First-principles data

* V_O near the a-Al2O3/a-InGa3Zn2O8 interface, layer: amorphous InGa3Zn2O8, distance from interface 2: 5.0 Å, bonded atoms: 2 Ga + 2 Zn: r2SCAN meta-GGA (remark: one site in one model; a metastable level in HSE06; the glass itself may hold the carrier; the same calculation in HSE06 missed its lab check) Fermi level above the amorphous InGa3Zn2O8 VBM at which charge states +1 and 0 have equal formation energy 1.57 eV
* V_O near the a-HfO2/a-InGa3Zn2O8 interface, layer: amorphous HfO2, distance from interface 1: 0.2 Å, bonded atoms: 2 Hf + 1 In: HSE06 hybrid DFT (remark: one site in one model; one charge is only metastable; includes a wider rearrangement of the stack; a lower structure may be missing; this method missed its lab check) Fermi level above the amorphous InGa3Zn2O8 VBM at which charge states +2 and 0 have equal formation energy 3.86 eV, separation between the amorphous InGa3Zn2O8 conduction-band edge and the +2/0 trap level, EC − Et -1.00 eV, Fermi level above the amorphous HfO2 VBM at which charge states +2 and 0 have equal formation energy 3.30 eV, separation between the amorphous HfO2 conduction-band edge and the +2/0 trap level, EC − Et 2.25 eV